Q: What does r2SCAN with HSE06's shift give for amorphous Nb40Hf30La20Ti10 oxide (remark: a learned potential made the glass)?
A: The computed Tauc gap is 4.38 eV and the refractive index at 633 nm is 2.147.

Q: What does r²SCAN give for a-(SiO2)0.707(K2O)0.183(GeO2)0.073(P2O5)0.037 (remark: a learned potential made the glass)?
A: The static dielectric constant is 5.34.

Q: What does r2SCAN+rVV10 give for a-Ge7As7Te63S23 (at.%) (remark: a learned potential made the glass)?
A: The density is 4.916 g/cm³, the Young's modulus is 18.2 GPa, the mean coordination is 2.36, the mean bond length is 2.609 Å and the formation energy is 0.0289 eV/atom.

Q: What does r2SCAN with HSE06's shift give for amorphous Si43C40O9H8 at 2.671 g/cm³ (remark: a learned potential made the glass; this method failed a lab check: refractive index)?
A: The refractive index at 633 nm is 2.510.

Q: What does r2SCAN with HSE06's shift give for a-(GeO2)0.5(PbO)0.5 (remark: a learned potential made the glass)?
A: The computed Tauc gap is 3.73 eV.

Q: What does r2SCAN with HSE06's shift give for a-(La2O3)0.538(ZrO2)0.462 (remark: a learned potential made the glass)?
A: The computed Tauc gap is 5.09 eV and the refractive index at 633 nm is 2.102.

Task: estimate the r2SCAN+rVV10 result for amorphous B35Si26H25N14 at 2.157 g/cm³ (remark: a learned potential made the glass).
Answer: Young's modulus 131 GPa, mean coordination 4.46, mean bond length 1.866 Å, formation energy -0.154 eV/atom and pressure 2.3 GPa

Q: What does r2SCAN+rVV10 give for a-Sb5Te72Se23 (at.%) (remark: a learned potential made the glass)?
A: The density is 5.561 g/cm³, the Young's modulus is 18.8 GPa, the mean coordination is 2.27, the mean bond length is 2.758 Å and the formation energy is 0.0851 eV/atom.

Q: What does r²SCAN give for a-Ge13Sb25Te25Se37 (at.%) (remark: a learned potential made the glass)?
A: The static dielectric constant is 23.8.

Task: estimate the r2SCAN with HSE06's shift result for amorphous As50Sb10Sn10Te30 (remark: a learned potential made the glass).
Answer: refractive index at 1550 nm 4.829

Task: estimate the r2SCAN+rVV10 result for a-Ge14Sb5Te31S50 (at.%) (remark: a learned potential made the glass).
Answer: density 3.931 g/cm³, Young's modulus 16.6 GPa, mean coordination 2.38, mean bond length 2.410 Å and formation energy -0.0837 eV/atom

Q: What does r²SCAN give for Co58Fe24B18 metallic glass (at.%) (remark: a learned potential made the glass)?
A: The density is 8.093 g/cm³, the mean coordination is 12.3, the mean bond length is 2.441 Å and the formation energy is 0.0211 eV/atom.

Task: estimate the r²SCAN result for a-(ZnO)0.79(SiO2)0.21 (remark: a learned potential made the glass).
Answer: static dielectric constant 10.7

Task: estimate the r2SCAN+rVV10 result for a-Ag10As17S73 (at.%) (remark: a learned potential made the glass).
Answer: density 3.186 g/cm³, Young's modulus 18.2 GPa, mean coordination 2.59, mean bond length 2.301 Å and formation energy 0.0286 eV/atom

Task: estimate the r²SCAN result for Ni76Mo24 metallic glass (at.%) (remark: a learned potential made the glass).
Answer: density 9.537 g/cm³, mean coordination 12.3, mean bond length 2.545 Å and formation energy 0.114 eV/atom

Task: estimate the r2SCAN with HSE06's shift result for amorphous As41Ge27Te32 (remark: a learned potential made the glass).
Answer: refractive index at 1550 nm 4.347

Q: What does r2SCAN+rVV10 give for a-(TiO2)0.93(Bi2O3)0.07 (remark: a learned potential made the glass)?
A: The density is 4.798 g/cm³, the Young's modulus is 116 GPa, the mean coordination of the cations is 5.89, the mean bond length is 2.016 Å and the formation energy is -3.09 eV/atom.

Task: estimate the r²SCAN result for Ca70La20Mg10 metallic glass (at.%) (remark: a learned potential made the glass).
Answer: density 2.406 g/cm³, mean coordination 12.3, mean bond length 3.841 Å and formation energy 0.0787 eV/atom

Q: What does r²SCAN give for a-(B2O3)0.5(Y2O3)0.32(Al2O3)0.18 (remark: a learned potential made the glass)?
A: The static dielectric constant is 9.34.

Q: What does r2SCAN+rVV10 give for a-C66H18B16 (density 2.053 g/cm³) (remark: a learned potential made the glass)?
A: The Young's modulus is 191 GPa, the mean coordination is 3.39, the mean bond length is 1.503 Å, the formation energy is 0.325 eV/atom and the pressure is 3.7 GPa.

Q: What does r2SCAN with HSE06's shift give for a-As15Sb30Te31S24 (at.%) (remark: a learned potential made the glass)?
A: The refractive index at 1550 nm is 4.063.

Task: estimate the r2SCAN with HSE06's shift result for a-SiO1.581N0.279 (remark: a learned potential made the glass).
Answer: computed Tauc gap 6.74 eV and refractive index at 633 nm 1.566

Q: What does r²SCAN give for a-Ge26Te24Se50 (at.%) (remark: a learned potential made the glass)?
A: The static dielectric constant is 10.6.

Q: What does r2SCAN with HSE06's shift give for amorphous B38Si32Al30 oxynitride with 50% N (remark: a learned potential made the glass)?
A: The computed Tauc gap is 5.17 eV and the refractive index at 633 nm is 1.793.

Q: What does r²SCAN give for a-(ZrO2)0.667(Nb2O5)0.2(La2O3)0.133 (remark: a learned potential made the glass)?
A: The static dielectric constant is 22.8.

Task: estimate the r²SCAN result for amorphous Ge20Se50Te30 (remark: a learned potential made the glass).
Answer: static dielectric constant 14.2

Task: estimate the r²SCAN result for amorphous Sn51Ge29W20 oxide (remark: a learned potential made the glass).
Answer: static dielectric constant 11.9

Q: What does r2SCAN+rVV10 give for a-(TiO2)0.61(BaO)0.39 (remark: a learned potential made the glass)?
A: The density is 4.513 g/cm³, the Young's modulus is 67.5 GPa, the mean coordination of the cations is 6.21, the mean bond length is 2.351 Å and the formation energy is -3.36 eV/atom.

Q: What does r²SCAN give for a-Si0.42La0.36Al0.22O1.244N0.311 (remark: a learned potential made the glass)?
A: The formation energy is -2.88 eV/atom.

Q: What does r²SCAN give for a-Ge28Te48Se24 (at.%) (remark: a learned potential made the glass)?
A: The static dielectric constant is 17.1.

Task: estimate the r2SCAN+rVV10 result for a-Hf0.65Sc0.35O0.73N0.73 (remark: a learned potential made the glass).
Answer: density 8.144 g/cm³, Young's modulus 168 GPa, mean coordination of the cations 5.74, mean bond length 2.134 Å and formation energy -2.74 eV/atom

Task: estimate the r2SCAN+rVV10 result for a-(SiO2)0.655(B2O3)0.212(MgO)0.133 (remark: a learned potential made the glass).
Answer: density 2.182 g/cm³, Young's modulus 51.8 GPa, mean coordination of the cations 3.75, mean bond length 1.608 Å and formation energy -2.81 eV/atom